Simulation summary

| crystal | symmetry | system | functional | electronic density of states near the Fermi level (within about 0.2 eV) [states/eV per atom] | E_strain [meV atom⁻¹] | mean in-plane stress σ_∥ (positive = tensile) [GPa] |
|---|---|---|---|---|---|---|
| Ga2AlPSb2 | P3m1 | +2.25% biaxial strain in the (0001) plane, other dimensions held | DFT (PBEsol) | 0.059 | 10.37 | 2.812 |